Calculated properties

| Formula | Space group | Case | Functional | Remark | Result |
|---|---|---|---|---|---|
| free-standing (101) slab of tetragonal (P42/nmc) Hf0.5Zr0.5O2 with 5 cation layers | - | indexed on a 3.6 × 3.6 × 5.2 Å cell, Hf and Zr in alternate planes, with 1 H2O taken up on each face per 45 Å² cell | one-shot HSE06 on r²SCAN+rVV10 orbitals and geometries | the same calculation in r2SCAN+rVV10 missed its lab check; the bare film is only metastable | ΔE_ads per H2O vs. the bare slab (exothermic if negative) -1.614 eV |
| indium zinc oxide (amorphous, 2 In per 1 Zn) | - | Zn atom (neighbours O at 1.96, 2.00, 2.06 and 2.14 Å; H at 1.67 Å; nearest metal In at 3.00 Å; 1.67 Å from the defect) at interstitial H (charge -1; as H on metal; nearest metals Zn at 1.7 Å, In at 1.9 Å, In at 2.7 Å, In at 3.1 Å and In at 3.2 Å) | LAK on r²SCAN geometries | such values missed their lab check; a learned potential made the glass; usually not the lowest form at this charge; the sign means little, as η is near 1 | ⁶⁷Zn NMR quadrupolar coupling parameter C_Q 9.7 MHz; quadrupolar asymmetry 0.99 |
| elementary step MoO2Br2* → MoO2Br* + Br* on the Si termination of tetragonal MoSi2(112) at 12.1 nm⁻² O precoverage | - | 1.24 nm² cell | RPBE//rev-vdW-DF2 | the surface itself rearranges; the layer rearranges into a higher form than its reference, and a lower one may exist; the layer has a lower arrangement that the search missed; may include a further rebuilding of the surface | Ea,rev (from separately adsorbed products) 2.80 eV |
| Ni(dmap)2 + CH3 → Ni(CH3N(CH3)CH2C(CH3)O)(dmap) + CH4 (gas-phase abstraction) | - | dmap: 1-dimethylamino-2-propoxide | r²SCAN-D4//ωB97X-D3(BJ) | the same calculation in ωB97M-V missed its lab check on activation energies | enthalpy barrier at 298 K with respect to the free reactants on the doublet potential energy surface 1.1 kJ mol⁻¹ |
| Mo at the coincidence interface of Cu(111) with β-Si3N4(0001) | - | one solute atom per 0.50 nm², matched at 9:1 surface cells, rotated by 0°, Si3N4 strained by -0.3% and -0.3% | r²SCAN | this method missed its lab check; an idealized interface, with no sites tried inside the Si3N4; the fracture surfaces are metastable; the conductor would break within itself first; holds only for this coverage, as the guest rebuilds the face; includes a transfer of charge that parted faces wouldn't have | Rice-Wang strengthening energy per solute atom (positive = strengthening, negative = embrittling), solute remaining on the Si3N4 surface -1.04 eV; areal change in work of separation caused by the solute (negative if embrittling), solute on the Si3N4 fracture surface -0.33 J m⁻² |
| pristine Al(111) | - | ordered monolayer of the thiol C2H6S (R-SH → RS* + ½ H2, R = ethyl), 3.63 molecules per nm², 1 per cell | rev-vdW-DF2 | - | average number of bonds to the surface 2 per molecule; average S(molecule)–Al(surface) bond distance 2.45 angstrom |
| Zn4SeS3 | No. 215 | substitutional palladium impurity at the zinc site (PdZn), an ordered alloy | DD-RSH-CAM | - | nearest-neighbour Pd–S distance, charge state +1 2.35 angstrom; off-center distance of the Pd dopant, charge state +1 0.03 angstrom; nearest-neighbour Pd–S distance, charge state 0 2.38 angstrom; off-center distance of the Pd dopant, charge state 0 0.25 angstrom; nearest-neighbour Pd–S distance, charge state -1 2.35 angstrom; off-center distance of the Pd dopant, charge state -1 0.41 angstrom |
| Rh(cod)Cp adsorbed on Rh(211) precovered with 11.2 H per nm² | - | 1.78 nm² cell, cod: 1,5-cyclooctadiene | RPBE//rev-vdW-DF2 | the same calculation in rev-vdW-DF2 missed its lab check on clean surfaces | formation energy (against Rh(cod)Cp(g)) 0.47 eV; adsorption energy relative to that on the clean surface (positive = destabilized) 0.29 eV |
| SiH3SiHSiH3 adsorbed on Ni/Si-terminated NiSi(111) precovered with 1.9 Me-amd per nm² | - | 1.54 nm² cell, Me-amd: N,N'-dimethylacetamidinate | optB88-vdW//rev-vdW-DF2 | the same calculation in rev-vdW-DF2 missed its lab check on clean surfaces; the layer rearranges into a higher form than its reference, and a lower one may exist; the search may have missed a lower arrangement of the layer | formation energy ΔEf with respect to gaseous SiH4 and H2 -1.09 eV |
| monoclinic HfO2 | P21/c | S on O's site next to interstitial H, on the O site with 3 Hf neighbours at a mean 2.08 Å, net spin 0 μB at charge +1 and 1 μB at charge 0 | DD-r²SCAN | one charge is never the lowest (negative U); from an extrapolated curve; such values missed their lab check | lattice relaxation energy in charge state 0, starting from the relaxed structure of charge state +1 0.86 eV; HR factor, q = 0, starting at the q = +1 geometry 24 |
| hexagonal lanthana | - | yttrium–yttrium complex (YLa–YLa), charge +1, spin 1/2, about Cs symmetry | PBEsol on HSE06 geometries | - | net unpaired spin on all lanthanum atoms combined 0.01 electrons; net unpaired spin on all oxygen atoms combined 1.01 electrons; net unpaired spin on all yttrium atoms combined -0.02 electrons |
| C-type scandia | - | aluminum–nitrogen complex (AlSc–NO), in its lowest form at each charge | DD-r²SCAN | not checked against measurements | relaxation volume for q = +2, EF at the VBM -0.8 Å3; defect relaxation volume in charge state +2 at EF = E_CBM 1.8 Å3 |
| boron arsenide | No. 216 | in shear on (001) along [100], other stresses relaxed | r²SCAN | - | relative volume change at 38.5% shear strain 3.6 %; relative volume change at 40.2% shear strain 3.4 %; relative volume change at 42% shear strain 2.3 % |
| thermal ALD of Ti5Si3 on Si/Ti-terminated Ti5Si3(0001) from Ti(CH3CH(CH3)O)4, then SiCl4, then H2 | - | doses: 10 Pa for 2 s then 100 Pa for 10 s then 100 Pa for 10 s, with 5 s purges | a mean-field microkinetic model on rev-vdW-DF2 (worse than guessing on published processes) | this model missed its lab check; the model has no sink for the precursor's carbon, so any that stays limits growth; some by-products' volatility is assumed; etching; that may be false, as this functional puts deposition too far uphill; the amount may depend on the film's assumed reach | net GPC (Si, 400 °C) -5.6 atoms/nm²; net GPC (Ti, 400 °C) -9.4 atoms/nm² |
| one fluorine atom introduced into the amorphous Ti47N33O20 structure | - | in one cell, at the highest saddle of the easiest endless path, with nearby atoms Ti 2.01, Ti 2.16, O 2.28, Ti 2.42, Ti 2.47 Å away, without zero-point energy | r²SCAN | not checked against measurements; the glass itself settled at a saddle, which makes this unsure; a cell of the glass isn't fully settled; the settled glass's own saddles weren't calculated, which makes the barrier unsure; a most stable site has a host atom moved to another place, and a lower one may have been missed; for H in metallic glasses such barriers are mostly above the measured ones; a learned potential made the glass | diffusion energy barrier 2.58 eV |
| Al5Mo | No. 167 | nitrogen–vacancy complex (N_i–V_Al), vacancy on the 12c Al site, in a hole beside the vacant site | r²SCAN + defect scattering theory | not checked against measurements; probably only metastable against splitting into two defects | isotropic average of the dilute-limit defect resistivity per at.% 29.0 μΩ cm per at.%; specific residual resistivity along the a axis (dilute limit) 31.3 μΩ cm per at.%; specific residual resistivity along the c axis (dilute limit) 24.4 μΩ cm per at.% |